Crystal  Symmetry  Theory  Wavenumber of the lowest-lying optical phonon at the Brillouin zone centre (negative if imaginary) [cm^-1]
TaPd$_{6}$Al  P4/mmm  EAM (force field)  84.85